{"compound": "monoclinic MoGd2O6", "method": "Boltzmann equation in the hybrid HSE06", "remark": "without scattering by spins", "κL,max/κL,min at room temperature (HSE06, BTE)": 1.36, "HSE06 Boltzmann-transport lattice thermal conductivity κl along the poorest-conducting direction at room temperature [W/mK]": 1.99, "direction-averaged lattice thermal conductivity κ_lat at room temperature from the HSE06 phonon BTE [W/mK]": 2.26, "average lattice thermal conductivity at room temperature for a grain size of 50 nm (HSE06) [W/mK]": 1.7}
{"compound": "AgCr3O8", "space_group": "C2/m", "method": "r²SCAN+U+rVV10", "calculated energy band gap [eV]": 1.33}
{"compound": "iron(II) titanate", "space_group": "P-1, No. 2", "system": "start: r²SCAN+U", "method": "spin-polarised G0W0@r²SCAN+U", "G0W0 quasiparticle energy of the lowest unoccupied d level measured from EC (r2SCAN+U start) [eV]": 0.00}
{"compound": "LuPtSi", "space_group": "Pnma", "system": "(101) surface", "method": "r²SCAN", "surface energy per unit area [J/m2]": 1.43}